When CoFe3N4 in Fmm2, No. 42 is calculated with vdW-DF2 (remark: doubtful: it includes the strain energy of another functional's geometry), the energy relative to the Pc ordering is -0.580 meV per atom.